Calculated properties

amorphous Hf44Si35Al21 oxide by r2SCAN+rVV10 (remark: a learned potential made the glass) → harmonic specific heat at 500 K 0.490 J g⁻¹ K⁻¹, harmonic specific heat at 600 K 0.514 J g⁻¹ K⁻¹
amorphous Ge36Se36Te28 by r2SCAN+rVV10 (remark: a learned potential made the glass) → harmonic specific heat at 500 K 0.272 J g⁻¹ K⁻¹, harmonic specific heat at 600 K 0.273 J g⁻¹ K⁻¹
amorphous N0.36C0.35Si0.29 (2.783 g/cc) by r2SCAN+rVV10 (remark: a learned potential made the glass) → harmonic specific heat at 100 K 0.153 J g⁻¹ K⁻¹, harmonic specific heat at 150 K 0.310 J g⁻¹ K⁻¹, harmonic specific heat at 200 K 0.465 J g⁻¹ K⁻¹, harmonic specific heat at 250 K 0.606 J g⁻¹ K⁻¹, harmonic specific heat at room temperature 0.727 J g⁻¹ K⁻¹, harmonic specific heat at 400 K 0.916 J g⁻¹ K⁻¹
amorphous B31Co13Fe46Ti10 by DFT-r2SCAN (remark: a learned potential made the glass) → harmonic specific heat at 100 K 0.230 J g⁻¹ K⁻¹, harmonic specific heat at 150 K 0.338 J g⁻¹ K⁻¹, harmonic specific heat at 200 K 0.410 J g⁻¹ K⁻¹, harmonic specific heat at 250 K 0.458 J g⁻¹ K⁻¹, harmonic specific heat at room temperature 0.491 J g⁻¹ K⁻¹, harmonic specific heat at 400 K 0.532 J g⁻¹ K⁻¹